Computed values

Crystal, Space group, Theory, Absorption of a small sphere in water (400 to 700 nm) [μm²/μm³], Absorption of a small sphere in water (700 to 1350 nm) [μm²/μm³]
PdPt6Sb2, Immm, r2SCAN, 17, 4.4